Calculated properties

According to DFT (PBE), Au1 I1 P2 in Pmma has a volume of 25.9 Å^3/atom.

At the DFT (PBEsol) level, a neutral hafnium monovacancy in a sheet of ordered Hf0.5Zr0.5Se2 (36-atom cell) (remark: doubtful: the moment doesn't fit the electron count, so bands are partly filled on this k-mesh) shows a net spin magnetization integrated over the cell of 1.5 Bohr magnetons and a max. atomic spin moment ms of 0.200 Bohr magnetons.